First-principles data

Formula & Symmetry & Theory & Mean distance from Hf to its 7 nearest neighbours [Å] & Mean distance from Zr to its 7 nearest neighbours [Å] \\
\hline
ZrHf$_{3}$B$_{4}$ & Cm & r2SCAN & 2.558 & 2.566 \\
hafnium zirconate & Pc & r2SCAN & 2.148 & 2.160 \\